formula & space group & theory & logarithmic derivative of the magnetic moment with respect to volume & bulk modulus −V(∂P/∂V) [GPa] & measured \\
\hline
orthorhombic LaMnS3 & Pnma & r²SCAN & 0.29 & 79.5 & - \\
fcc Gd & - & r²SCAN & 0.10 & 33.7 & Gd (α, close-packed hexagonal, P63/mmc): bulk modulus 37.9 GPa (300 K) \\
triclinic NiCo2Mn3(PO4)6 & P1 & r2SCAN+U & 0.35 & 128 & - \\
hexagonal Sc10Sn3Sb3 & P-62m & r²SCAN & 1.04 & 78.0 & - \\
monoclinic Y2RuGe2 & C2/m & r²SCAN & -1.61 & 103 & - \\
tetragonal Fe8Al & I4/mmm & r²SCAN & 0.64 & 161 & - \\
tetragonal CoRhAl2 & P4/mmm & r²SCAN & 3.00 & 198 & - \\
Zr3C2 & P-3m1 & r²SCAN & 2.77 & 144 & - \\
tetragonal Ca2NiAgN & P4/mmm & r²SCAN & 1.43 & 73.2 & - \\
VFe2Pd6 & Fmmm & r²SCAN & 0.56 & 170 & - \\
rhombohedral Ti6Al7 & R-3m & r²SCAN & 12.4 & 114 & - \\
tetragonal Sc5Mg3 & P4/mmm & r²SCAN & 0.13 & 51.2 & - \\